Simulation summary

We ran DFT (r2SCAN) on Ti-site Pb (PbTi) in β-Ti3Au (1 in 24) and found that its DOS within ~0.4 eV of E_F is 1.008 states/eV per atom. We ran DFT (PBEsol) on Sc4NiCu3 (space group P4/mmm) (remark: without LO-TO splitting) and found that its ω_max(Γ) is 254 cm-1.